Simulation summary

formula; space group; theory; volume [Å³ per atom]
half-Heusler ZrIrAs; -; DFT (r2SCAN); 19.1
rhombohedral CaCoF6; R-3, No. 148; r2SCAN+U; 13.1
CaAs2; P21/m; DFT (r2SCAN); 23.1
La2N2Se; C2/c; DFT (r2SCAN); 20.1